Calculated properties

| Compound | Case | Method | Pd-centred 4d character of the orbital holding the additional electron in the structurally relaxed anion [%] | O-centred 2p character of the orbital holding the additional electron in the structurally relaxed anion [%] | N-centred 2p character of the orbital holding the additional electron in the structurally relaxed anion [%] | Pd-centred 5s character of the orbital holding the additional electron in the structurally relaxed anion [%] | Excess-electron MO fraction outside the free atoms' occupied AO shells (optimized anion) [%] | √⟨r²⟩ of the excess-electron orbital at the anion's equilibrium structure [Å] |
|---|---|---|---|---|---|---|---|---|
| gaseous Pd(OH)(dmap) | name: (1-dimethylamino-2-propoxo)(hydroxo)palladium | ωB97M-V//ωB97X-D3(BJ) | 50 | 18 | 8 | 7 | 12 | 1.8 |